Computed values

| Crystal | Symmetry | Case | Functional | Remark | Result |
|---|---|---|---|---|---|
| In2 N5 Sc2 Y1 | I4/mmm, #139 | - | RS-DDH | - | calculated VBM–CBM gap 1.46 eV |
| Ba4 Cu1 O6 Pd1 | C2/m, #12 | - | r²SCAN+rVV10 | - | enthalpy of formation -2.25 eV per atom |
| Cl1 Sb1 Sr4 Te2 | I4/mmm, #139 | +2.4% biaxial strain in the (100) plane, other dimensions held | HSE06 | - | calculated VBM–CBM gap 1.92 eV |
| Ba2 O6 Y1 Zr1 | C2/m, #12 | - | r2SCAN | - | lowest ω_opt(Γ) (< 0 if imaginary) 41.13 1/cm |
| Cu2 Si1 Sr1 Te4 | I222, #23 | - | TASK | doubtful: the gap is so narrow that the bands may be inverted | electron band mass 0.29 m₀ |
| K1 Rh1 Se2 | R3m, #160 | - | rev-vdW-DF2 | - | electron band mass 0.33 m₀ |
| Ge2 Ni2 Pd1 V1 | P4mm, #99 | - | PBEsol | - | incompressibility 185 GPa |
| Mg1 Rh2 Ta1 | I4/mmm, #139 | - | PBEsol | - | enthalpy of formation -0.55 eV per atom |